- reaction Ru(Me-amd)2(CO)2* → Ru(Me-amd)(CO)2* + Me-amd* on Ru(0001) precovered with 1.9 Me-amd per nm², 1.59 nm² cell, Me-amd: N,N'-dimethylacetamidinate: optB88-vdW//rev-vdW-DF2 (remark: the same calculation in rev-vdW-DF2 missed its lab check on clean surfaces' barriers) activation barrier relative to the adsorbed reactant 0.47 eV, transition-state energy referenced to the vapor-phase reactant -3.13 eV
- reaction RhO(EtCp)* → Rh(EtCp)* + O* on Rh(100): rev-vdW-DF2 (remark: this method missed its lab check; a bond is so stretched that an adsorbate may be little more than its pieces) activation barrier relative to the adsorbed reactant 0.37 eV
- reaction Mo(PhEt)2* → Mo(cyclo[C(CHCH3)CHCHCHCHCH])(PhEt)* + H* on Mo(321) precovered with 9.0 NH per nm², 1.67 nm² cell, PhEt: ethylbenzene: optB88-vdW//rev-vdW-DF2 (remark: the same calculation in rev-vdW-DF2 missed its lab check on clean surfaces' barriers; the layer rearranges into a higher form than its reference, and a lower one may exist; the search may have missed a lower arrangement of the layer) activation barrier relative to the adsorbed reactant 1.73 eV, transition-state energy referenced to the vapor-phase reactant 0.83 eV